| compound | space group | case | functional | remark | valence band maximum below the vacuum level [eV] |
|---|---|---|---|---|---|
| AgC4N3 | Ima2 | sheet, 1 layer | rVV10 | - | 5.90 |
| H6 K1 Rh1 Sr1(110) | F-43m | 8.1 Å film | HISS | - | 6.28 |
| Al1 Ga1 N5 Sc3(010) | Imm2 | 8.8 Å film | vdW-DF-cx | - | 3.93 |
| Pb5SnS4Se2 | P-3m1 | (10-10) surface, 10.9 Å film | WC | - | 4.60 |
| Ba1 O1 S1 Zn1(11-20) | P3m1 | 6.0 Å film | HSE12 | - | 5.31 |
| Tl2ReCl6 | Fm-3m | (111) surface, 5.6 Å film | GGA-PBEsol | not the ground state | 5.59 |
| Pb5SnS6 | P2/m | (110) surface, 10.8 Å film | LDA | - | 4.81 |
| vacancy-ordered double perovskite Cs2TeBr6(111) | - | 18.8 Å film | HSE | - | 6.38 |
| Pd1 Rb2 S1 Se1(100) | Cmc2_1 | 3.7 Å film | r2SCAN+D3(BJ)-ATM | - | 3.03 |
| Al2 Ga1 N3(100) | C2/m | 18.5 Å film | HSE | - | 5.25 |
| Ga1 O1(100) | Immm | 9.8 Å film | r²SCAN | - | 4.91 |
| Pb1 Sr2(001) | Pnma | 15.1 Å film | HISS+SOC | - | 2.61 |